formula	space group	theory	result
BaHfP$_2$O$_8$	P$\bar{3}$	r2SCAN	calculated least direct gap 5.81 eV; calculated band gap with spin-orbit coupling 5.69 eV
CoMnCrSi	F$\bar{4}$3m	r2SCAN	site moments (Cr) 2.22 μB; site moments (Mn) -1.54 μB; site moments (Co) 1.31 μB
Al$_3$Zn$_2$Ag$_3$	P$\bar{1}$	r2SCAN	width of hyperbolic range 0.00 eV; mean interband ε2 from 800 to 2500 nm 61
GaPt$_2$Mg$_3$Ca$_2$	Cm	r2SCAN	interband ε2 (0.5 eV) 103; interband ε2 (0.75 eV) 55; interband ε2 (1 eV) 31; interband ε2 (1.25 eV) 21; interband ε2 (1.5 eV) 18; interband ε2 (2 eV) 10
ZrCo2Ni	Cmcm	r2SCAN	mean Bader basin volume (Zr) 12.6 Å³; mean Bader basin volume (Co) 13.3 Å³; mean Bader basin volume (Ni) 14.0 Å³
CaAgAl	P-6m2	r2SCAN	states at the Fermi level per eV per atom of its element (Ca 3d) 0.41; states at the Fermi level per eV per atom of its element (Ag 4d) 0.055; states at the Fermi level per eV per atom of its element (Al 3p) 0.86
AuAgSe$_4$	P2$_1$/m	r²SCAN+rVV10	nearest neighbours (Se–Se) 2.40 Å; nearest neighbours (Au–Se) 2.49 Å; nearest neighbours (Ag–Se) 2.59 Å
In$_2$TeCl	Pmmn	r²SCAN+rVV10	states at the Fermi level 0.23 per eV per atom
Au$_2$Cs$_6$HCl$_3$	C2/m	r²SCAN+rVV10	formation energy -1.26 eV/atom
Mg$_3$Cs$_4$H$_{10}$	Cmce	r2SCAN	energy above hull 0.0 meV/atom; cohesive energy 2.18 eV/atom; density 3.24 g/cm³
Y$_6$Te$_2$Se	C2/m	r²SCAN+rVV10	states at the Fermi level per eV per atom of its element (Y 4d) 0.71; states at the Fermi level per eV per atom of its element (Te 5s) 0.010; states at the Fermi level per eV per atom of its element (Te 5p) 0.062; states at the Fermi level per eV per atom of its element (Se 4p) 0.053
PtPdTi	Pnma	r2SCAN	states at the Fermi level per eV per atom of its element (Ti 3d) 1.09; states at the Fermi level per eV per atom of its element (Pd 4d) 0.17; states at the Fermi level per eV per atom of its element (Pt 5d) 0.12